Calculated properties

Formula; Symmetry; Theory; Result
vanadium iridium silicide (VIr4Si5); No. 156; DFT (r2SCAN); energy of formation -0.55 eV/atom
magnesium strontium uranium oxide (Mg2SrUO6); No. 148; DD-r2SCANH; computed band gap 5.24 eV